Q: What does r2SCAN give for O substituting for F in Rb2OsF2Br4 (space group C2/m) (1 in 8)?
A: The total spin magnetic moment of the cell is 7 μ_B and the largest atomic spin magnetic moment is 1.145 μ_B.

Task: estimate the r2SCAN result for the N_O defect (3-fold site) in trigonal BaHfV2O8 (space group P-3m1, trigonal) (12.5% N).
Answer: total spin magnetic moment of the cell 1 μ_B and largest atomic spin magnetic moment 0.628 μ_B

Q: What does LDA give for Au substituting for Co in CoNiCuSi (space group F-43m) (1 in 8) (remark: doubtful)?
A: The total spin magnetic moment of the cell is 0.007 μ_B.

Task: estimate the PBEsol result for the Li_Mg defect in monoclinic MgZn2O3 (space group P2_1/m, monoclinic) (1 in 4) (remark: doubtful: the moment doesn't fit the electron count, so bands are partly filled on this k-mesh).
Answer: total spin magnetic moment of the cell 0.774 μ_B and largest atomic spin magnetic moment 0.070 μ_B